DFT results

Formula, System, Method, Remark, ²⁷Al isotropic hyperfine coupling constant [MHz], b(²⁷Al) = (A_∥ − A_iso)/2 [MHz]
2H-aluminum nitride, "Si-for-Al substitution adjacent to a vacancy on the Al sublattice, charge +1, spin 3/2, about C1 symmetry, nucleus: Al with 4 N at 1.87 to 1.89 Å, 1.87 Å from the atom with the most spin", r2SCAN on HSE06 geometries, the ground state is unsure; the isotropic part lacks core polarization, -9.89, 0.31